Computed values

[r2SCAN molecular dynamics] alumina (Al₂O₃), primary Al recoil, corundum lattice, 190-atom box at 0 K, 29.7 eV transferred to an atom with 6 bonds to O, knocking it away from a bond partner roughly 3° off their bond line, 14° from heading straight at a bonded atom, inclined 61° to the c-axis, O atom 1.9 Å ahead lying 0.5 Å off the initial line of flight, single simulation: number of surviving Al vacancies = 0.00, number of surviving O vacancies = 1, total number of atoms left in interstitial, off-lattice or antisite positions = 2, number of replacement atoms (excluding antisites) = 1, final displacement of the primary knock-on atom = 0.0 Å